First-principles data

According to HSE06, a two-dimensional structure of Bi3Sb5S6Se6 (remark: doubtful: it includes the strain energy of another functional's geometry) has a ΔE_mix vs. isostructural 2D Bi4S3Se3 and 2D Sb4S3Se3 of -2.746 meV/atom.
According to rVV10, a two-dimensional structure of BiSb7S6Se6 has a ΔE_mix vs. isostructural 2D Bi4S3Se3 and 2D Sb4S3Se3 of -2.027 meV/atom.